Calculated properties

transition-state theory on optB88-vdW//r²SCAN+rVV10 gives the reaction Ru(tmm)(CO)3 → Ru(tmm)(CO)2* + CO* (Ru(tmm)(CO)3 = tricarbonyl(trimethylenemethane)ruthenium) at a full inhibitor layer of 1,3-dimethylimidazol-2-ylidene (bound by IMe → C5H7N2* + ½ H2; 3.4 per nm²), less one molecule per cell, on bare TiN(100) (1.78 nm² cell, gas at 10 Pa) (remark: not checked against measurements; a higher saddle may lie on the way; an unconfirmed saddle; its electronic state is in doubt; the product can fall back, so it assumes a further step that takes 1 s; with estimated vibrations) a common logarithm of the net per-site reaction rate in s⁻¹ at 150 °C, competition from other reactions ignored of -10.0, a common logarithm of the net per-site reaction rate in s⁻¹ at 250 °C, competition from other reactions ignored of -10.6 and a common logarithm of the net per-site reaction rate in s⁻¹ at 350 °C, competition from other reactions ignored of -11.1. transition-state theory on ωB97M-V//r²SCAN+rVV10 gives the reaction O-H* + RuO4 → O-RuO3(OH)* on rutile SnO<sub>2</sub>(110) terminated by 4.7 terminal and 4.7 bridging OH groups per nm² (A = 1.29 nm², P = 10 Pa) (remark: r2SCAN+rVV10 missed its lab check on sticking probabilities; includes a surface proton's move; its electronic state is in doubt; sensitive to the slab's thickness; the product can fall back, so it assumes a further step that takes 1 s; the product is barely a minimum) a common logarithm of the net per-site reaction rate in s⁻¹ at 150 °C, competition from other reactions ignored of -22.9, a common logarithm of the net per-site reaction rate in s⁻¹ at 250 °C, competition from other reactions ignored of -21.0, a common logarithm of the net per-site reaction rate in s⁻¹ at 350 °C, competition from other reactions ignored of -19.7 and a common logarithm of the net per-site reaction rate in s⁻¹ at 450 °C, competition from other reactions ignored of -18.7. transition-state theory on ωB97M-V//r²SCAN+rVV10 predicts that the reaction MoO2Br* + H2 → MoHO2* + HBr on hydroxylated m-ZrO<sub>2</sub>(-111) at a bridging OH density of 4.5 per nm², functionalised by O-H* + MoO<sub>2</sub>Br<sub>2</sub> → O-MoO<sub>2</sub>Br* + HBr (A = 1.33 nm², P = 10 Pa) (remark: not checked against measurements; the adsorbed and transition states count from slightly different forms of the surface; the reference surface relaxed to a lower form) has a common logarithm of the net per-site reaction rate in s⁻¹ at 150 °C, competition from other reactions ignored of -17.2, a common logarithm of the net per-site reaction rate in s⁻¹ at 250 °C, competition from other reactions ignored of -13.4, a common logarithm of the net per-site reaction rate in s⁻¹ at 350 °C, competition from other reactions ignored of -10.8 and a common logarithm of the net per-site reaction rate in s⁻¹ at 450 °C, competition from other reactions ignored of -9.0. transition-state theory on r²SCAN+rVV10 predicts that the reaction [C10H22Si]H* + RuO4 → [C10H22Si]ORuO2(OH)* at a full inhibitor layer of (dimethylamino)dimethyl(octyl)silane (bound by SiMe2(nOct)(NMe2) + H* → SiC10H23* + C2H7N; 2.8 per nm²) on OH-terminated amorphous SiO<sub>2</sub> (4.1 OH nm⁻²) (A = 1.45 nm², P = 10 Pa) (remark: not checked against measurements; one patch of a glass that a learned potential made; the reference layer relaxed to a lower form; the slab has a lower form; with estimated vibrations) has a common logarithm of the net per-site reaction rate in s⁻¹ at 150 °C, competition from other reactions ignored of -3.8, a common logarithm of the net per-site reaction rate in s⁻¹ at 250 °C, competition from other reactions ignored of -2.9 and a common logarithm of the net per-site reaction rate in s⁻¹ at 350 °C, competition from other reactions ignored of -2.5. transition-state theory on HSE06-D3(BJ)//r²SCAN+rVV10 gives the reaction OH* + toluidine → C7H8N* + H2O (toluidine = p-toluidine) on OH-terminated amorphous HfO<sub>2</sub> (6.7 OH nm⁻²) (A = 1.19 nm², P = 10 Pa) (remark: r2SCAN+rVV10 missed its lab check on sticking probabilities; one patch of a glass that a learned potential made) a common logarithm of the net per-site reaction rate in s⁻¹ at 150 °C, competition from other reactions ignored of -5.1, a common logarithm of the net per-site reaction rate in s⁻¹ at 250 °C, competition from other reactions ignored of -1.0, a common logarithm of the net per-site reaction rate in s⁻¹ at 350 °C, competition from other reactions ignored of 0.2 and a common logarithm of the net per-site reaction rate in s⁻¹ at 450 °C, competition from other reactions ignored of 0.5. transition-state theory on rev-vdW-DF2//r²SCAN+rVV10 gives the reaction Hf(MeCp)2Me2 → Hf(MeCp)2Me* + Me* (Hf(MeCp)2Me2 = dimethylbis(methylcyclopentadienyl)hafnium) at a full inhibitor layer of butanethiol (bound by BuSH → C4H9S* + ½ H2; 6.1 per nm²) on bare Cu(111) (1.48 nm² cell, gas at 10 Pa) (remark: not checked against measurements; a higher saddle may lie on the way; a product has no bond to the surface, and might desorb; a surface atom is drawn up, over an unknown barrier; from a constrained structure, not a true saddle; the product can fall back, so it assumes a further step that takes 1 s; the top may be a constrained point on the way into the layer; with estimated vibrations) a common logarithm of the net per-site reaction rate in s⁻¹ at 150 °C, competition from other reactions ignored of -39.0, a common logarithm of the net per-site reaction rate in s⁻¹ at 250 °C, competition from other reactions ignored of -33.1 and a common logarithm of the net per-site reaction rate in s⁻¹ at 350 °C, competition from other reactions ignored of -30.0. transition-state theory on ωB97M-V//r²SCAN+rVV10 predicts that the reaction [C6H6N]H* + Hf(NMe2)4 → [C6H6N]Hf(NMe2)3* + HNMe2 (Hf(NMe2)4 = tetrakis(dimethylamido)hafnium) at a full inhibitor layer of aniline (bound by aniline → aniline*; 0.9 per nm²) on a-Al<sub>2</sub>O<sub>3</sub> with 7.2 F/nm² (A = 1.11 nm², P = 10 Pa) (remark: not checked against measurements; an unconfirmed saddle; one patch of a glass that a learned potential made; the slab has a lower form; with estimated vibrations) has a common logarithm of the net per-site reaction rate in s⁻¹ at 150 °C, competition from other reactions ignored of 2.9, a common logarithm of the net per-site reaction rate in s⁻¹ at 250 °C, competition from other reactions ignored of 3.9 and a common logarithm of the net per-site reaction rate in s⁻¹ at 350 °C, competition from other reactions ignored of 2.9. transition-state theory on optB88-vdW//r²SCAN+rVV10 predicts that the reaction MoCl5 → MoCl4* + Cl* at a full inhibitor layer of 1-octanethiol (bound by OctSH → C8H17S* + ½ H2; 6.1 per nm²) on bare W(110) (1.48 nm² cell, gas at 10 Pa) (remark: not checked against measurements; from a constrained structure, not a true saddle; the adsorbed precursor is ionized, so this holds only at about one per cell; the final products' energy is unknown; the top may be a constrained point on the way into the layer; with estimated vibrations) has a common logarithm of the net per-site reaction rate in s⁻¹ at 250 °C, competition from other reactions ignored of -44.1, a common logarithm of the net per-site reaction rate in s⁻¹ at 400 °C, competition from other reactions ignored of -34.5 and a common logarithm of the net per-site reaction rate in s⁻¹ at 550 °C, competition from other reactions ignored of -28.5. transition-state theory on optB88-vdW//r²SCAN+rVV10 gives the reaction Ge-H* + MoF6 → Ge-F* + MoHF5 on Ge(100)-(2×1), with one H on each dimer atom (1.28 nm² cell, gas at 10 Pa) (remark: r2SCAN+rVV10 missed its lab check on sticking probabilities; a higher saddle may lie on the way; an electron probably moves on adsorption; the path was followed in a higher electronic state) a common logarithm of the net per-site reaction rate in s⁻¹ at 150 °C, competition from other reactions ignored of -5.4, a common logarithm of the net per-site reaction rate in s⁻¹ at 250 °C, competition from other reactions ignored of -3.4, a common logarithm of the net per-site reaction rate in s⁻¹ at 350 °C, competition from other reactions ignored of -2.4 and a common logarithm of the net per-site reaction rate in s⁻¹ at 450 °C, competition from other reactions ignored of -1.8. transition-state theory on optB88-vdW//r²SCAN+rVV10 gives the reaction MoO2Cl2 → MoO2Cl* + Cl* at a full inhibitor layer of pyridine (bound by pyridine → C5H4N* + ½ H2; 4.6 per nm²) on bare Mo(110) (1.54 nm² cell, gas at 10 Pa) (remark: not checked against measurements; the adsorbed precursor is ionized, so this holds only at about one per cell; the product can fall back, so it assumes a further step that takes 1 s; with estimated vibrations) a common logarithm of the net per-site reaction rate in s⁻¹ at 250 °C, competition from other reactions ignored of -7.9, a common logarithm of the net per-site reaction rate in s⁻¹ at 400 °C, competition from other reactions ignored of -9.3 and a common logarithm of the net per-site reaction rate in s⁻¹ at 550 °C, competition from other reactions ignored of -10.2. transition-state theory on rev-vdW-DF2//r²SCAN+rVV10 predicts that the reaction Hf(MeCp)2Me2 → C14H19Hf* + H* (by C-H scission; Hf(MeCp)2Me2 = dimethylbis(methylcyclopentadienyl)hafnium) at a full inhibitor layer of butanethiol (bound by BuSH → C4H9S* + ½ H2; 5.7 per nm²) on bare Ru(0001) (1.57 nm² cell, gas at 10 Pa) (remark: not checked against measurements; from a constrained structure, not a true saddle; the final products' energy is unknown; with estimated vibrations) has a common logarithm of the net per-site reaction rate in s⁻¹ at 150 °C, competition from other reactions ignored of -67.1, a common logarithm of the net per-site reaction rate in s⁻¹ at 250 °C, competition from other reactions ignored of -55.0 and a common logarithm of the net per-site reaction rate in s⁻¹ at 350 °C, competition from other reactions ignored of -46.6. transition-state theory on rev-vdW-DF2//r²SCAN+rVV10 predicts that the reaction N-H* + MoCp2H2 → N-MoH(C5H5)2* + H2 (MoCp2H2 = bis(cyclopentadienyl)dihydridomolybdenum) at a full inhibitor layer of acetic acid (bound by AcOH + NH2* → C2H3O2* + NH3; 4.3 per nm²) on NH<sub>2</sub>/NH-terminated amorphous Si<sub>3</sub>N<sub>4</sub> (4.3 NH<sub>2</sub>/nm², 4.3 NH/nm²) (A = 1.16 nm², P = 10 Pa) (remark: not checked against measurements; a spectator ligand has slipped on or left its metal; an unconfirmed saddle; its edge-sharing tetrahedra may be unusually reactive; one patch of a glass that a learned potential made; the separated products may be too high; the slab has a lower form; with estimated vibrations) has a common logarithm of the net per-site reaction rate in s⁻¹ at 150 °C, competition from other reactions ignored of -30.7, a common logarithm of the net per-site reaction rate in s⁻¹ at 250 °C, competition from other reactions ignored of -25.2 and a common logarithm of the net per-site reaction rate in s⁻¹ at 350 °C, competition from other reactions ignored of -21.4.